Computed values

1. the gas-phase reaction SiBr3CH3 → SiBr2CH2 + HBr: PBE0-D3(BJ) magnitude of the transition state's imaginary frequency 717 cm-1, C-H distance in the transition state (breaking bond) 1.421 Å, Si-Br distance in the transition state (breaking bond) 3.565 Å, Br-H distance in the transition state (forming bond) 1.687 Å
2. aqueous half-reaction [Co(CH2N5)(H2O)5]²⁺ + e⁻ ⇌ [Co(CH2N5)(H2O)5]⁺, ligand, in any protonation state: 5-aminotetrazolate: ωB97M-V/C-PCM//B3LYP-D4 with no outer waters and a literature proton hydration energy (remark: the same calculation in ωB97M-V/SMD missed its lab check; a ligand is largely a radical, so the oxidation state is only formal) standard reduction potential vs SHE 1.81 V
3. Ti2CN (I4_1/amd), Ru substituting for C, alloy with an ordered atomic arrangement: PBEsol on r2SCAN geometries (remark: not checked against measurements) solution energy (against bulk Ru and diamond) 6.52 eV
4. gas-phase dissociative electron attachment e⁻ + BCl(OEt) → B(OEt) + Cl⁻: r2SCAN-D4//ωB97X-D3(BJ) (remark: not checked against measurements) thermochemical threshold energy at 0 K -0.03 eV
5. the gas-phase reaction Cu(acac)(thf) → Cu(acac) + THF, acac: acetylacetonato, thf: tetrahydrofuran: a collision-limit estimate on CCSD(T)//PBE0-D3(BJ) (remark: not checked against measurements) log10 of an upper bound on the high-pressure rate constant in s⁻¹ (200 °C) 7.7, log10 of an upper bound on the high-pressure rate constant in s⁻¹ (300 °C) 9.5, log10 of an upper bound on the high-pressure rate constant in s⁻¹ (400 °C) 10.8
6. reaction Rh(C2H4)2(acac)(g) + 3/4 CH3OH(g) → Rh(s) + 2 C2H4(g) + 3/2 C2H2(g) + 11/4 CO(g) + 7/2 H2(g), acac: acetylacetonate: ωB97M(2) with measured sublimation enthalpies (remark: the same calculation in ωB97M-V missed its lab check) reaction enthalpy at 298 K 6.05 eV
7. CH2CH2OH adsorbed on Mo(110): rev-vdW-DF2 net Bader charge on the adsorbate -0.53 e, work function change on adsorption (one adsorbate per 1.12 nm²) -0.81 eV, highest harmonic wavenumber of the adsorbate 3467 cm-1
8. free pair of neutral ruthenium and antimony atoms, lowest-lying state found, taken as positive with the positive pole at Sb: scalar-relativistic r2SCAN dipole moment (1.4 Å apart) 1.48 D, dipole moment (1.5 Å apart) 0.81 D, dipole moment (1.6 Å apart) 0.18 D, dipole moment (1.8 Å apart) -0.23 D, dipole moment (2 Å apart) -0.47 D, dipole moment (2.2 Å apart) -0.78 D
9. monoclinic Ga2O3, Ge substituting for Ga, tetrahedrally coordinated Ga site, charge state +1, free-carrier scattering neglected, defect concentration 1 × 10²⁰ cm⁻³: HSE06 (partly with r2SCAN force constants) + T-matrix and Boltzmann transport (remark: the same calculation in r2SCAN missed its lab check on dopants that give free carriers; the longest shear waves are probably too slow) mean phonon-defect scattering rate from the mass change alone (1 THz) 0.00014 ns⁻¹
10. hydroxylated monoclinic HfO2(-111), with 2.3 terminal OH and 2.3 bridging OH per nm², O atom (in Cl3MoO; bonded to Mo) of the adsorbed product of the step O-H* + MoOCl4 → O-MoOCl3* + HCl, coverage 0.76 per nm²: HSE06 ΔSCF on r2SCAN+rVV10 geometries (remark: its lab check passed, but had no case like this; the product may have lower forms; less sure, as electrons probably drifted into a level that the hole pulls down) core-level O 1s binding energy (from the vacuum level of the adsorbate-free surface, calibrated to one measured line) 536.24 eV, core-level O 1s binding-energy shift (relative to the substrate's own line) 1.04 eV
11. Cu (Fm-3m), pair of substitutional tantalum (replacing copper) and interstitial boron atoms, 108-site cell, d_pair = 4.14 Å, 1 host neighbor in common, CN(B–Cu) = 6: PBEsol on rescaled r2SCAN geometries (remark: not checked against measurements; the lone B has another site of nearly the same energy) binding energy (positive if they attract) -0.025 eV
12. reaction [Ru(H2O)6]²⁺ + C3H3N2⁻ ⇌ [Ru(C3H4N2)(OH)(H2O)4]⁺ + H2O in aqueous solution, ligand, in any protonation state: imidazole: ωB97M-V/SMD//B3LYP-D4 with 12 explicit outer waters (remark: this method missed its lab check; the method's mean absolute error on like measurements is 1.8 log units; a structure keeps a stray imaginary mode) log10 of the binding constant at 25 °C 17.0, standard Gibbs energy of reaction at 25 °C -97.2 kJ/mol
13. the gas-phase reaction Si(nPr)(OMe)3 + NH3 → Si(nPr)(NH2)(OMe)2 + MeOH: ωB97M(2)//PBE0-D3(BJ) (remark: not checked against measurements; the barrier from the reactants' complex may be much higher) activation enthalpy at 298 K (one step, from separated reactants) 123.9 kJ/mol
14. Si-terminated C49-TiSi2(021) slab (cell edges a < c < b) with adsorbed CH3NH2: optB88-vdW//rev-vdW-DF2 (remark: the same calculation in rev-vdW-DF2 missed its lab check on binding energies) harmonic free energy of adsorption at 10 Pa (200 °C) 0.24 eV, harmonic free energy of adsorption at 10 Pa (300 °C) 0.48 eV, harmonic free energy of adsorption at 10 Pa (400 °C) 0.71 eV
15. HfZrO4 (Pc), Y–H defect pair (Y_Zr–H_i), polar orthorhombic phase, alternating Hf and Zr (001) layers, charge state -2, C1 symmetry: HSE06 at r2SCAN's lattice bond length H-Hf (at the defect, 96-site cell, one k-point) 2.014 Å
16. gas-phase dissociation Se(OH)(OEt) → Se(OEt) + OH: ωB97M-V//ωB97X-D3(BJ) (remark: not checked against measurements) bond dissociation energy at 0 K 2.84 eV
17. the reaction Al(N(CH3)2)Cl2* → AlCl2* + N(CH3)2* on Al-terminated Al3Ti(110): RPBE//rev-vdW-DF2 activation barrier from the adsorbed reactant 0.85 eV, energy of the transition state relative to the gas-phase reactant -0.44 eV
18. one CH4 molecule + free-standing holey graphene (six-atom ring vacancy, 6 rim atoms each decorated with a single H), TS geometry for crossing the membrane: r2SCAN+rVV10 (remark: within the noise) imaginary wavenumber along the path with the sheet held still 77 cm-1
19. octafluorocyclobutane adsorbed on Si(100)-(2×1), with one H on each dimer atom, not dissociated, surface concentration 0.85E14 cm-2: r2SCAN+rVV10 deformation energy of the surface 0.01 eV, deformation energy of the adsorbate 0.02 eV, interaction energy of the deformed adsorbate and surface -0.33 eV, nonlocal dispersion term of the adsorption energy -0.27 eV
20. NH2 adsorbed at the bare (001) face of β-Mo2N, not dissociated, surface concentration 0.69E14 cm-2: rev-vdW-DF2 (remark: the surface is metastable, as it has a lower form) shortest bond from adsorbate N to surface Mo 2.20 Å
21. gas-phase dissociative ionization e⁻ + SiMe(NH2) → SiMe⁺ + NH2 + 2 e⁻: B2GP-PLYP-D3(BJ)//ωB97X-D3(BJ) (remark: not checked against measurements) thermochemical threshold energy at 0 K 11.42 eV
22. aqueous binding of C2O4²⁻ to [Pd(H2O)4]²⁺ yielding [Pd(C2O4)(H2O)2] + 2 H2O, ligand, in any protonation state: oxalate: PBE0-D3(BJ)/SMD//B3LYP-D4 with no outer waters (remark: the same calculation in ωB97M-V/SMD missed its lab check; the method's mean absolute error on like measurements is 8.8 log units) log10 of the binding constant at 25 °C 25.6
23. gaseous tetraethoxohafnium (Hf(OEt)4), C atom (bonded to 2 H, O and C; one of 4 alike), isolated molecule: HSE06 ΔSCF on r2SCAN+rVV10 geometries (remark: its lab check passed, but lacked some of these elements) core-level C 1s binding energy (from the vacuum level, calibrated to one measured line) 291.86 eV, core-level C 1s binding-energy shift (relative to C bonded to 4 H in gaseous CH4) 1.02 eV
24. wurtzite-type AlN with lanthanum substituted on 16.7% of the cation sites, stress-free, single Al40La8N48 special quasirandom structure, collective polarization reversal through the hexagonal-BN-like intermediate: r2SCAN+rVV10 (remark: not checked against measurements) switching barrier 332.1 meV per formula unit, energy of the reversed state relative to the start, with the dopants left in place 11.2 meV per formula unit, spontaneous polarization (half the charge switched along c) 122.3 μC/cm²
25. gas-phase reaction SiCl(CH3)3 + Si(OCH3)(OSiH3)3 → Si(CH3)3(OSi(OSiH3)3) + CH3Cl, second reactant: a molecular model of a methoxy group; surface modeled: silica: r2SCAN-D4//ωB97X-D3(BJ) (remark: not checked against measurements) reaction enthalpy at 298 K -41.8 kJ/mol
26. outward diffusion of N at the Si-terminated NiSi2(111) surface, 2.0 N atoms/nm², from its most stable site up to 2.58 Å deep to that on the surface: RPBE + harmonic transition-state theory on rescaled rev-vdW-DF2 geometries and vibrations (remark: not checked against measurements; a whole plane shifted sideways, so it may depend on the slab's size) log10 of the rate constant in s⁻¹ (200 °C) 5.2, log10 of the rate constant in s⁻¹ (300 °C) 6.6, log10 of the rate constant in s⁻¹ (400 °C) 7.6
27. gaseous SnCl2(NH3), name: amminedichlorotin: r2SCAN-D4//ωB97X-D3(BJ) (remark: not checked against measurements) vertical ionization energy 9.00 eV, adiabatic ionization energy 8.62 eV, adiabatic electron affinity (the anion is in loosely held pieces) 0.99 eV, anion vertical detachment energy (the anion is in loosely held pieces) 2.00 eV
28. reaction AlH(Me-amd)* → Al(Me-amd)* + H* on Ru(0001), Me-amd: N,N'-dimethylacetamidinate: rev-vdW-DF2 Al-H distance in the transition state (breaking bond) 2.46 Å, magnitude of the transition state's imaginary frequency (rigid slab) 468 cm-1, net Bader charge on the adsorbate in the transition state 0.91 e, zero-point correction to the forward barrier -0.07 eV
29. gas-phase reaction Ti(NMe2)3(OEt) → TiH(NMe2)3 + MeCHO: transition-state theory on ωB97M(2)//PBE0-D3(BJ) (remark: not checked against measurements; the saddle lies below the separated products) log10 of the high-pressure rate constant in s⁻¹ (200 °C) -12.0, log10 of the high-pressure rate constant in s⁻¹ (300 °C) -7.6, log10 of the high-pressure rate constant in s⁻¹ (400 °C) -4.5
30. low-density amorphous structure of InGaZnO4 at 5.24 grams per cubic centimetre, In atom (bonded to 6 O; 3.60 Å from the defect) at interstitial H (charge -1; as H on metal; nearest metals Ga at 1.6 Å, Zn at 1.8 Å, Ga at 3.0 Å, Zn at 3.2 Å and Ga at 3.3 Å): DFT (r2SCAN) (remark: not checked against measurements; a learned potential made the glass; usually not the lowest form at this charge; without the cell's charged background, about 0.2 eV higher per unit of positive charge; with the core hole its sign may differ) initial-state In 1s binding-energy shift (relative to its element's mean in the defect-free film) -0.50 eV, initial-state In 1s binding-energy shift (relative to the same atom without the defect) 0.07 eV
31. wurtzite AlN with Mg on 4.17% of the cation sites and Hf on 4.17% of the cation sites, stress-free, one quasi-random Al44Mg2Hf2N48 cell, single domain: r2SCAN+rVV10 (remark: not checked against measurements) elastic constant C11 381 GPa, elastic constant C12 141 GPa, elastic constant C13 114 GPa, elastic constant C33 342 GPa, elastic constant C44 116 GPa
32. bare NiAl(110), O atom (in C3NiO3; bonded to C; O-C 1.14 Å) of reacted Ni(CO)4 (split into C3NiO3 (on Al and Ni) and CO (on Ni)), coverage 1.08 per nm²: r2SCAN ΔSCF on r2SCAN+rVV10 geometries (remark: not checked against measurements; other products may be lower) initial-state part of the O 1s shift (relative to O bonded to C in gaseous Ni(CO)4, after adding the adsorbate-free surface's work function) 0.03 eV